{"formula": "W3ZrS4Se4", "sg": "P-6m2", "case": "ε_biax = -1.2% in the (0001) plane", "xc": "optB88-vdW", "density of states within about 0.4 eV of the Fermi level [states/eV per atom]": 0.244, "energy relative to the unstrained cell [meV/atom]": 3.432, "mean in-plane stress, positive in tension [GPa]": -2.272}
{"formula": "Cs2CdS2O6", "sg": "R-3m", "xc": "DFT (PBEsol)", "calculated band gap [eV]": 3.33}
{"formula": "HfSi2O6", "sg": "C222", "xc": "DFT (PBE)", "electron effective mass [m_e]": 0.58}
{"formula": "TiZrN2", "sg": "P-6m2", "xc": "DFT (PBEsol)", "density of states within about 0.2 eV of the Fermi level [states/eV per atom]": 0.272, "mean Fermi velocity [10⁵ m/s]": 4.300}
{"formula": "GaAlBAs3", "sg": "P3m1", "case": "+0.8% biaxial strain in the (0001) plane", "xc": "DFT (PBE)", "lattice constant a [Å]": 3.870, "lattice constant c [Å]": 9.526, "density [g/cm³]": 4.465, "mean distance to the nearest neighbour [Å]": 2.293, "shortest distance from Al to its first shell of neighbours [Å]": 2.419, "longest distance from Al to its first shell of neighbours [Å]": 2.461}
{"formula": "CaZnSeTe", "sg": "R3m", "xc": "PET-OMat-S (machine-learned potential)", "lowest optical phonon at the zone centre (negative if imaginary) [cm⁻¹]": 35.36}
{"formula": "NbW2", "sg": "Fmmm", "xc": "DFT (PBE)", "density of states within about 0.2 eV of the Fermi level [states/eV per atom]": 0.454, "mean Fermi velocity [10⁵ m/s]": 8.013}
{"formula": "Sc2AgGeN4", "sg": "P-6m2", "xc": "PET-MAD-S 1.6 (machine-learned potential)", "lowest optical phonon at the zone centre (negative if imaginary) [cm⁻¹]": 90.55}